Computed values

[HSE06 hybrid DFT] monoclinic Ga2O3, W replacing Ga, charge +1, spin 1, on the Ga site with 6 O at a mean 2.00 Å, about C1 symmetry, nucleus: Ga with 6 O at 1.91 to 2.14 Å, 3.16 Å from the atom with the most spin: nuclear quadrupole coupling constant (NQCC) of gallium-69 = 12.5 MHz, quadrupole asymmetry parameter = 0.35, atomic spin population (Voronoi partitioning) = 0.009 electrons, site-projected net spin of s character (PAW sphere) = 0.007 electrons, PAW-sphere p spin population of the atom = 0.003 electrons
[HSE06 hybrid DFT] wurtzite GaN (P63mc), Ca on Ga's site next to Mn on Ga's site, charge -1, spin 2, about Cs symmetry, nucleus: Ga with 4 N at 1.91 to 1.97 Å, 3.22 Å from the atom with the most spin, mean of 2 alike (remark: the sign means little, as η is near 1): nuclear quadrupole coupling constant (NQCC) of gallium-69 = 9.98 MHz, quadrupole asymmetry parameter = 0.94